monoclinic Ga₂AlInAs₂Sb₂ (space group C2/m) by vdW-DF-C09 (remark: doubtful: it includes the strain energy of another functional's geometry) -> mixing energy relative to GaAlAsSb and GaInAsSb in the P2/m structure -2.350 meV/atom
Ga4AlIn3As4Sb4 (space group Cm) by DFT-r2SCAN -> mixing energy relative to GaAlAsSb and GaInAsSb in the P2/m structure 0.972 meV/atom